First-principles data

With ωB97X-D3(BJ), we obtain for the gas-phase proton-transfer reaction GeCl4 + (CH3)3CNH2 → GeCl3NHC(CH3)3 + HCl a d(Ge–N) of the new bond in the first product of 1.79 Å, a Mayer bond order of the first product's new germanium–nitrogen bond of 1.13, a q_Hirshfeld(Ge) in product 1 of 0.45 e, a length of the new hydrogen–chlorine bond in the second reaction product of 1.28 Å and a BO_Mayer(H–Cl) of the new bond in product 2 of 0.99.

With B3LYP-D4/C-PCM, we obtain for the second transition state in the aqueous cleavage of the Ge-N bond of GeF3-NHGe(OH)3 (a cluster model of the oxidised surface of a nitride of Ge) by H3PO4 (3 further explicit waters, etchant at 1 mol/L, associative path; at this point: H transfer) a Ge–N_LG distance (LG: leaving group) of 1.896 Å and an absolute value of the imaginary frequency of 978 1/cm.

With B3LYP-D4/C-PCM, we obtain for the first transition state in the aqueous cleavage of the Ge-N bond of GeF3-NHGe(OH)3 (a cluster model of the oxidised surface of a nitride of Ge) by acid hydrolysis with H3O⁺ (3 further explicit waters, etchant at 1 mol/L, associative path; at this point: Ge-O forms) a Ge–N_LG distance (LG: leaving group) of 1.776 Å, an absolute value of the imaginary frequency of 50 1/cm, a r(Ge–O, forming) of 3.370 Å and an angle of the bond being formed to the leaving-group bond of 63 degrees.

Calculations on the third intermediate in the aqueous cleavage of the Ge-N bond of GeF3-NHGe(OH)3 (a cluster model of the oxidised surface of a nitride of Ge) by acid hydrolysis with H3O⁺ (3 further explicit waters, etchant at 1 mol/L, associative path; at this point: adduct) with B3LYP-D4/C-PCM yield a Ge–N_LG distance (LG: leaving group) of 2.018 Å, a length of the new Ge-O bond of 1.802 Å and a bond angle between the newly attached and departing groups of 89 degrees.